## ordered Hf0.5Zr0.5O2 [Pc], N in an interstitial position, polar orthorhombic phase, Hf and Zr in alternate (001) planes, charge +1, atom: Hf with 6 O at 2.06 to 2.24 Å and 1 N at 2.17 Å, 2.2 Å from the defect
DFT (r2SCAN) results
Hf Bader charge q (ground state): 2.62 e
Bader charge difference Δq of Hf (defective minus pristine crystal): -0.04 e

## baddeleyite-type hafnia, pair made of S substituting for O and H in an interstitial position, charge +1, on the O site with 3 Hf at 2.04 to 2.14 Å, atom: Hf with 6 O at 2.04 to 2.27 Å and 1 S at 2.57 Å, 2.6 Å from the defect
DFT (r2SCAN) results
Hf Bader charge q (ground state): 2.59 e
Bader charge difference Δq of Hf (defective minus pristine crystal): -0.06 e

## Si(111), with one OH on each top Si atom, Hf atom (in Cl3Hf; bonded to 3 Cl, and to 3 O of the surface) of the adsorbed product of the step O-H* + HfCl4 → O-HfCl3* + HCl, coverage 0.87 per nm²
r²SCAN on r²SCAN+rVV10 geometries results
remark: an idealized termination; the product may have lower forms
ground-state q_Bader(Hf): 2.51 e

## β-Si3N4(0001) with 6.0 NH2 and 6.0 NH per nm², Hf atom (bonded to 4 F, and to N of the surface) of intact adsorbed HfF4, coverage 0.67 per nm²
r²SCAN on r²SCAN+rVV10 geometries results
remark: less sure, as electrons probably drifted into a level that the hole pulls down
Bader charge on Hf in the core-hole state, including the charge of the hole: 2.90 e
Bader electrons gained by the adsorbate upon core-hole creation (overestimates the charge transfer): 0.29

## α-cristobalite SiO2(101) with 4.9 Q³ silanols/nm², Hf atom (in a molecule with no bond to the surface; bonded to 4 N) of intact adsorbed Hf(NEt2)4, coverage = 0.61/nm2
r²SCAN on r²SCAN+rVV10 geometries results
remark: at best metastable, as a reacted form is lower
ground-state q_Bader(Hf): 2.32 e
Bader charge on Hf in the core-hole state, including the charge of the hole: 2.30 e
Bader electrons gained by the adsorbate upon core-hole creation (overestimates the charge transfer): 0.08

## ZrO2(-111) (monoclinic, clean surface), Hf atom (in Cl3Hf; bonded to 3 Cl, and to 2 O of the surface) of the adsorbed product of the step HfCl4 → HfCl3* + Cl*, coverage = 0.75/nm2
r²SCAN on r²SCAN+rVV10 geometries results
remark: the product may have lower forms
ground-state q_Bader(Hf): 2.43 e
Bader charge on Hf in the core-hole state, including the charge of the hole: 2.48 e
Bader electrons gained by the adsorbate upon core-hole creation (overestimates the charge transfer): 0.46

## monoclinic HfO2(010) slab contacted on both sides by TiN(001), Hf atom (bonded to 1 H at 1.95 Å, 5 O at 2.01 to 2.50 Å and 1 N at 2.52 Å; bonded to the added H; 2.6 Å into the monoclinic HfO2(010) from the electrode's outer plane) at H on O's site (1.8 Å into the monoclinic HfO2(010) from the electrode's outer plane) in a stack
DFT (r2SCAN) results
remark: one small model of the interface; the stack has a lower, rebuilt form
q_Bader(Hf) in the ground state: 2.61 e
number of electrons gained by the core-ionized atom in bands within ~1 eV of E_F: 0.64

## clean (100) surface of TiN, Hf atom (in Cl2Hf; bonded to 2 Cl, and to N of the surface) of the adsorbed product of the step HfCl3* → HfCl2* + Cl* (earlier: HfCl4 dissociates at its bond to Cl), coverage = 0.86/nm2
r²SCAN on r²SCAN+rVV10 geometries results
remark: the product may have lower forms
ground-state q_Bader(Hf): 1.40 e
Bader charge on Hf in the core-hole state, including the charge of the hole: 1.15 e
Bader electrons gained by the adsorbate upon core-hole creation (overestimates the charge transfer): 1.16

## pristine C54 TiSi2(001), Hf atom (bonded to 3 N and 2 C, and to 2 Si of the surface) of intact adsorbed HfCp(NMe2)3, coverage = 0.64/nm2
r²SCAN on r²SCAN+rVV10 geometries results
remark: the thin slab distorts; the surface is metastable, as it has a lower form; partly dissociated, with a bond stretched by over 18%
ground-state q_Bader(Hf): 2.15 e
Bader charge on Hf in the core-hole state, including the charge of the hole: 1.81 e
Bader electrons gained by the adsorbate upon core-hole creation (overestimates the charge transfer): 1.10